DFT results

MS-PBEl predicts that Ag2Cu4AsPS8 (space group Pm) (remark: doubtful: it includes the strain energy of another functional's geometry) has a mixing enthalpy with respect to Pmn21 AgCu2PS4 and Pmn21 AgCu2AsS4 of 1.985 meV/atom.